Computed values

crystal; space group; system; functional; remark; result
cubic germanium; Fd-3m, cubic; Ge knock-on, primary knock-on atom with 4 bonds to Ge, directed along [-1 0.19 0], 47° from head-on with a bonded neighbor, aimed 1.5 Å wide of the Ge atom 4.5 Å ahead, 144-atom system at 0 K; r2SCAN molecular dynamics; -; "farthest excursion of the struck atom (after a recoil of 18.8 eV) 4.07 Å; farthest excursion of the struck atom (after a recoil of 20.6 eV) 5.77 Å"
Cr on Se's site in free-standing monolayer 2H-WSe2; -; -; rev-vdW-DF2; such values missed their lab check; "transition level above valence band (+1/0) 0.05 eV; transition level below conduction band (+1/0) 1.55 eV; transition level relative to the vacuum level (+1/0) -5.26 eV; transition level above valence band (0/-1) 1.03 eV; transition level below conduction band (0/-1) 0.56 eV; transition level relative to the vacuum level (0/-1) -4.28 eV"
an isolated pair of neutral Hf and Pb atoms; -; lowest electronic state found, classical scattering by the repulsive part of the potential, by centre-of-mass energy; scalar-relativistic PBE0; not checked against measurements; "momentum-transfer cross section (at 100 eV) 5.95 Å²; momentum-transfer cross section (at 300 eV) 3.86 Å²; momentum-transfer cross section (at 1000 eV) 2.26 Å²; momentum-transfer cross section (at 3000 eV) 1.32 Å²"
hexagonal Zr5AgPb3; P6_3/mcm, hexagonal; r2SCAN-relaxed structure; LAK + Boltzmann transport with a constant mean free path; "the same calculation in r2SCAN missed its lab check; the mean Hall coefficient's sign depends on the scattering that is assumed; so anisotropic that a polycrystal's value can lie far from the mean"; "apparent carrier density from the size of the mean Hall coefficient at 295 K 4.74 ×10²² cm⁻³; Hall mobility at 295 K per nm of mean free path 0.573 cm²/(V s)"
gas-phase reaction Ta(OEt)5 + NH3 → Ta(NH2)(OEt)4 + EtOH; -; -; r2SCAN-D4//PBE0-D3(BJ); not checked against measurements; reaction enthalpy at 298 K 51.8 kJ/mol
Cl-atom loss from the weakly bound gas-phase complex CHF2Cl⁻ to give CHF2⁻; -; -; ωB97M-V//ωB97X-D3(BJ); not checked against measurements; dissociation energy at 0 K 3.40 eV
the gas-phase dissociation InMe2(NHMe) → InMe2 + NHMe; -; -; ωB97M-V//ωB97X-D3(BJ); not checked against measurements; bond dissociation energy at 0 K 2.94 eV
the reaction Al(Me-amd)I* → AlI* + Me-amd* on Al/Ir-terminated IrAl(110); -; Me-amd: N,N'-dimethylacetamidinate; optB88-vdW//rev-vdW-DF2; this method puts whole depositions too far uphill; reaction energy (each species adsorbed separately) 0.48 eV